{"formula": "Ca3Ag2Ga", "sg": "P4/mmm, No. 123", "case": "substitutional lanthanum on the calcium site (next to 8 Ag), 8.33% La substitution", "xc": "r2SCAN+SOC", "remark": "doubtful", "density of states within about 0.4 eV of the Fermi energy [states/eV per atom]": 0.629}
{"formula": "GeSi7", "sg": "R-3m", "case": "As substituting for Si (next to 6 Si), 1 in 28", "xc": "hybrid DFT (HSE06)", "density of states within about 0.4 eV of the Fermi energy [states/eV per atom]": 0.363}
{"formula": "B11 TiAu", "sg": "P4/nmm, No. 129", "case": "substitutional zirconium on the gold site, 12.5% Zr substitution", "xc": "HSEsol", "density of states within about 0.4 eV of the Fermi energy [states/eV per atom]": 0.512}
{"formula": "Co5NiCu2", "sg": "Pmm2, No. 25", "case": "neutral cobalt on the copper site (next to 10 Co and 2 Cu), 32 atoms/cell", "xc": "AM05", "density of states within about 0.4 eV of the Fermi energy [states/eV per atom]": 1.136, "spin polarization near E_F [%]": -64.58, "total spin moment per cell [μ_B]": 36, "largest on-site spin moment [μ_B]": 1.611}
{"formula": "Pd6AuAg", "sg": "P4/mmm", "case": "Cu substituting for Pd (next to 4 Ag and 8 Pd), 1 in 24", "xc": "DFT (PBEsol)", "density of states within about 0.4 eV of the Fermi energy [states/eV per atom]": 1.137}
{"formula": "La12Y3Sc", "sg": "P4/mmm, No. 123", "case": "neutral vacant lanthanum site (site 3 of 5), 32 atoms/cell", "xc": "SG4", "density of states within about 0.4 eV of the Fermi energy [states/eV per atom]": 1.560}
{"formula": "WCr4Ga", "sg": "F-43m, No. 216", "case": "substitutional cadmium on the gallium site, substitution level 1/4", "xc": "DFT (LDA)", "density of states within about 0.4 eV of the Fermi energy [states/eV per atom]": 0.713}
{"formula": "Ba8Pt3Pd2", "sg": "C2/m, No. 12", "xc": "hybrid DFT (HSE06)", "density of states within about 0.4 eV of the Fermi energy [states/eV per atom]": 0.443}
{"formula": "purple plague (gold dialuminide)", "case": "substitutional gallium on the gold site, 5% Ga substitution", "xc": "DFT (PBEsol)", "density of states within about 0.4 eV of the Fermi energy [states/eV per atom]": 0.278}
{"formula": "MgNiAu6", "sg": "P4/mmm", "case": "Ag substituting for Ni, 1 in 4", "xc": "DFT (PBEsol)", "density of states within about 0.4 eV of the Fermi energy [states/eV per atom]": 0.439}
{"formula": "Fe4Pt5", "sg": "I4/mmm, No. 139", "xc": "MS1", "density of states within about 0.4 eV of the Fermi energy [states/eV per atom]": 0.770, "spin polarization near E_F [%]": -46.51, "largest on-site spin moment [μ_B]": 3.246}
{"formula": "RhIn5", "sg": "I4/mcm, No. 140", "case": "neutral vacant indium site (9-fold site), 24 atoms/cell", "xc": "hybrid DFT (HSE06)", "density of states within about 0.4 eV of the Fermi energy [states/eV per atom]": 0.313}
{"formula": "Ru2Al3", "sg": "I4/mmm, No. 139", "case": "substitutional molybdenum on the aluminum site (next to 6 Al and 8 Ru), substitution level 1/15", "xc": "DFT (r2SCAN)", "density of states within about 0.4 eV of the Fermi energy [states/eV per atom]": 0.222}
{"formula": "La4Zn3Si5", "sg": "P-6m2, No. 187", "xc": "optB88-vdW", "density of states within about 0.4 eV of the Fermi energy [states/eV per atom]": 0.447}
{"formula": "Y2IrNi3", "sg": "R-3m", "case": "neutral Ni vacancy, 24-atom cell", "xc": "DFT (r2SCAN)", "density of states within about 0.4 eV of the Fermi energy [states/eV per atom]": 0.790}
{"formula": "Ti3InS6", "sg": "P-3m1, No. 164", "case": "neutral sulfur interstitial, 30 atoms/cell", "xc": "MS-PBEl", "remark": "doubtful: the cells may differ in a second way, such as a distortion that only some of them made, so their differences needn't come from the stated change", "density of states within about 0.4 eV of the Fermi energy [states/eV per atom]": 0.332}
{"formula": "TiTa2NbC4", "sg": "R3m", "xc": "DFT (PBEsol)", "density of states within about 0.4 eV of the Fermi energy [states/eV per atom]": 0.317}
{"formula": "Au4InSi", "sg": "P-1, No. 2", "case": "neutral vacant gold site (site 4 of 4), 36 atoms/cell", "xc": "AM05", "density of states within about 0.4 eV of the Fermi energy [states/eV per atom]": 0.314}
{"formula": "Mg2Pd3Cu3", "sg": "Pmmm, No. 47", "case": "neutral magnesium on the copper site (next to 4 Cu, 4 Mg and 4 Pd), 32 atoms/cell", "xc": "hybrid DFT (HSE06)", "density of states within about 0.4 eV of the Fermi energy [states/eV per atom]": 0.180}
{"formula": "SrCuGe", "sg": "P4/nmm, No. 129", "case": "neutral germanium interstitial, 24 atoms/cell", "xc": "DFT (r2SCAN)", "density of states within about 0.4 eV of the Fermi energy [states/eV per atom]": 0.384}
{"formula": "Y6In2CO", "sg": "Fm-3m", "case": "N substituting for O, 1 in 4", "xc": "r2SCAN+D3(BJ)-ATM", "density of states within about 0.4 eV of the Fermi energy [states/eV per atom]": 0.371}
{"formula": "La3Ru2Sn7", "sg": "P2/m, No. 10", "case": "neutral lanthanum interstitial, 24 atoms/cell", "xc": "DFT (PBEsol)", "density of states within about 0.4 eV of the Fermi energy [states/eV per atom]": 0.568}
{"formula": "Y3Bi2S", "sg": "P-3m1, No. 164", "case": "substitutional phosphorus on the bismuth site, substitution level 1/8", "xc": "hybrid DFT (HSE06)", "density of states within about 0.4 eV of the Fermi energy [states/eV per atom]": 0.249}
{"formula": "Au5AgZn4", "sg": "P4/mmm", "case": "Mg substituting for Zn (8-fold site), 1 in 16", "xc": "DFT (PBEsol)", "density of states within about 0.4 eV of the Fermi energy [states/eV per atom]": 0.246}
{"formula": "Y2NbIr3", "sg": "P6_3/mmc, No. 194", "xc": "TM", "density of states within about 0.4 eV of the Fermi energy [states/eV per atom]": 0.683}
{"formula": "PtPd3Ni4Si8", "sg": "Pm", "case": "Al substituting for Ni (10-fold site), 1 in 8", "xc": "BEEF-vdW", "density of states within about 0.4 eV of the Fermi energy [states/eV per atom]": 0.312}
{"formula": "NbPd2", "sg": "Immm, No. 71", "xc": "vdW-DF3-opt1", "density of states within about 0.4 eV of the Fermi energy [states/eV per atom]": 0.646}
{"formula": "TaNb2WS8", "sg": "Pmm2, No. 25", "case": "substitutional antimony on the sulfur site (next to 1 Nb and 2 Ta), substitution level 1/16", "xc": "rVV10", "density of states within about 0.4 eV of the Fermi energy [states/eV per atom]": 0.566}
{"formula": "Y8Si3Te3Se", "sg": "R-3m, No. 166", "xc": "DFT (PBEsol)", "density of states within about 0.4 eV of the Fermi energy [states/eV per atom]": 0.418}
{"formula": "Sc6As2Te3Se", "sg": "C2/m, No. 12", "xc": "hybrid DFT (HSE06)", "density of states within about 0.4 eV of the Fermi energy [states/eV per atom]": 0.388}
{"formula": "C15 TiCo2", "case": "substitutional chromium on the titanium site, substitution level 1/8", "xc": "DFT (PBEsol)", "density of states within about 0.4 eV of the Fermi energy [states/eV per atom]": 1.398, "spin polarization near E_F [%]": -5.69, "total spin moment per cell [μ_B]": 5.419, "largest on-site spin moment [μ_B]": 2.459}
{"formula": "Nb4Cu3", "sg": "Cmmm, No. 65", "case": "substitutional molybdenum on the niobium site (15-fold site), substitution level 1/16", "xc": "r2SCAN+D3(BJ)-ATM+SOC", "density of states within about 0.4 eV of the Fermi energy [states/eV per atom]": 0.847}